Computed values

paramelaconite (Cu4O3); r²SCAN+rVV10; enthalpy of formation -0.66 eV/atom
orthorhombic Cu1 P1 Sn1 in Pnma, No. 62; HSE06+D3; enthalpy of formation -0.06 eV/atom
monoclinic Ca2 Fe1 N3 in C2/c, No. 15; r²SCAN; enthalpy of formation -0.75 eV/atom
orthorhombic C1 Fe3 Zn3 in Pbcm, No. 57; PBEsol; enthalpy of formation 0.01 eV/atom
triclinic Cu1 Mn2 O6 W1 in P1, No. 1; r²SCAN+U+rVV10; enthalpy of formation -1.84 eV/atom
monoclinic Hg1 Mn5 in C2/m, No. 12; r²SCAN; enthalpy of formation 0.02 eV/atom
orthorhombic Co1 S5 Sb2 Sr1 in Cmcm, No. 63; r²SCAN; enthalpy of formation -0.76 eV/atom
monoclinic Rh1 Sb1 Si1 in P21, No. 4, spin-unpolarized; r²SCAN+rVV10; enthalpy of formation -0.52 eV/atom